First-principles data

Within vdW-DF2, Fe2AlGe (Pmmm) (P4/mmm ordering, 33% unlike pairs) (remark: doubtful: it includes the strain energy of another functional's geometry) is found to have an energy measured from that of the P4/mmm ordering with an unlike-pair fraction of 67% of 9.243 meV per atom.